First-principles data

CCSD(T) with measured sublimation enthalpies run on reaction Rh(CH2CHCHCH2)Cp(g) + 1/4 CH3CH2OH(g) → Rh(s) + CpH(g) + CH2CHCHCH2(g) + 1/4 CH2CO(g) finished: ΔHr at 298 K = 0.47 eV
HSE06+rVV10 on r2SCAN+rVV10 geometries run on one rhodium atom on an unsupported 1H-WS₂ monolayer with two neighbouring sulfur vacancies on the upper side (remark: the same calculation in r2SCAN+rVV10 missed its lab check) finished: binding energy at the most stable site, relative to the free atom (positive = bound) = 4.69 eV, ETS − E_free atom for penetration through the sheet = -0.74 eV, ΔE at the most stable site, relative to an adatom on the defect-free sheet = -2.31 eV, energy change from an adatom on the pristine sheet to the transition state for crossing the sheet = 1.65 eV
transition-state theory on HSE06-D3(BJ)//r2SCAN+rVV10 run on a-TiO₂ with an OH site density of 4.1 sites/nm², reaction [C2H5O]* + MoO2Cl2 → Cl* + [C2H5O]MoO2Cl at a full inhibitor layer of ethanol (bound by EtOH + OH* → C2H5O* + H2O; 4.1 per nm²), less one molecule per cell,, 1.46 nm² cell, gas at 10 Pa (remark: not checked against measurements; no saddle was found; one patch of a glass that a learned potential made; the products lie above the transition state; with estimated vibrations) finished: log10 of the reactive uptake coefficient at 400 °C = 0.0
PBEsol ΔSCF on r2SCAN+rVV10 geometries run on Ir(111), with a quarter layer of O in fcc hollows (2×2), C atom (bonded to 3 H and Al; one of 2 alike) of intact adsorbed AlMe2Cl, coverage 0.98 per nm² (remark: not checked against measurements; at best metastable, as a reacted form is lower) finished: vacuum-referenced C 1s BE shift (adsorbate-free substrate's work function added) from the vapor-phase Me2AlCl value for C with bonds to 3 H and Al = -1.70 eV
PBE0-D3(BJ) run on gas-phase reaction IrHCl2 → IrCl + HCl finished: imaginary frequency of the transition state (absolute value) = 747 cm-1, Ir···H separation in the TS structure for the bond undergoing scission = 2.365 angstrom, Ir···Cl separation in the TS structure for the bond undergoing scission = 2.350 angstrom, forming Cl-H bond length in the transition state = 1.312 angstrom
HSE06 hybrid DFT run on silicon (Si), Sn-vacancy complex (Sn_Si–V_Si), charge +1, spin 1/2, about C2h symmetry, nucleus: Si with 4 Si at 2.36 to 2.39 Å, 3.92 Å from the atom with the most spin, mean of 2 alike (remark: sensitive to the k-mesh) finished: spin-up minus spin-down electron count in the atom's Voronoi cell = 0.014 electrons, s-projected spin magnetization within the atom's PAW sphere = 0.001 electrons, p-orbital spin population in the atom's PAW sphere = 0.006 electrons
scalar-relativistic r2SCAN run on free pair of neutral vanadium and antimony atoms, lowest electronic state found, spin-unrestricted finished: ⟨S^2⟩ at 0.6 Å separation = 0.00, ⟨S^2⟩ at 0.7 Å separation = 0.00, ⟨S^2⟩ at 0.8 Å separation = 0.00, ⟨S^2⟩ at 0.9 Å separation = 0.00, ⟨S^2⟩ at 1 Å separation = 0.00, ⟨S^2⟩ at 1.1 Å separation = 0.00
HSE06-D3//r2SCAN+rVV10 run on Si(nPr)Cl3 adsorbed on α-cristobalite SiO2(101) with 2.4 OSiMe3 and 2.4 OH per nm², coverage 0.61 per nm², intact (remark: not checked against measurements; one of several forms of this termination) finished: electronic adsorption energy ΔE_ads, exothermic negative = -0.64 eV
r2SCAN meta-GGA run on a-InGaZnO₄ (low density, 5.24 g/cc), O atom (bonded to 1 In, 1 Ga and 1 Zn; 2.74 Å from the defect) at interstitial H (charge -1; as H on metal; nearest metals Zn at 1.6 Å, In at 2.0 Å, Ga at 2.9 Å, Ga at 3.1 Å and In at 3.3 Å) (remark: such values missed their lab check; a learned potential made the glass; usually not the lowest form at this charge) finished: ¹⁷O quadrupolar coupling constant C_Q = 5.76 MHz, quadrupole asymmetry parameter η = 0.25
a collision-limit estimate on ωB97M(2)//PBE0-D3(BJ) run on gas-phase reaction [Ge(OEt)2]2 → 2 Ge(OEt)2 (remark: not checked against measurements) finished: upper-bound log10 k(p→∞) at 200 °C, with k in s⁻¹ = 8.2, upper-bound log10 k(p→∞) at 300 °C, with k in s⁻¹ = 10.2, upper-bound log10 k(p→∞) at 400 °C, with k in s⁻¹ = 11.6
RPBE//rev-vdW-DF2 run on the reaction Al(C2H5)3* → Al(C2H5)2* + C2H5* on Al/Ni-terminated NiAl(110) (remark: the reactant is unbound in this method, so this means little) finished: activation energy from the adsorbed reactant = 0.26 eV
r2SCAN+rVV10 run on SnCl4 adsorbed on bare Mo(110), coverage 0.89 per nm², reacted: split into Sn (on Mo) and 4 × Cl (on Mo), 4 Sn-Cl bonds opened finished: Ec^nl contribution to E_ads = -0.87 eV